DFT results

Q: What does r2SCAN give for orthorhombic LaYPd₂ [Amm2]?
A: The ⟨q_Bader⟩(La) is 1.37 e, the ⟨q_Bader⟩(Y) is 1.64 e and the ⟨q_Bader⟩(Pd) is -1.51 e.